Calculated properties

1. MgZn2S3 in Cm: HSE06 calculated max. energy gap near E_F 3.714 eV, calculated HOMO-LUMO gap 3.714 eV